DD-PBE0 on HSE06 geometries gives the platinum-sulfur pair (Pt<sub>Si</sub>–S<sub>Si</sub>) in Si-I (charge +1, spin 1/2, about C1 symmetry, nucleus: Pt with 3 Si at 2.33 to 2.35 Å and 1 S at 2.45 Å, part of the defect and with the most spin) (remark: transition-metal guests' couplings missed their lab check; the orbital term is left out, and may be large) an axial ¹⁹⁵Pt hyperfine coupling b (A∥ = a + 2b) of 262 MHz.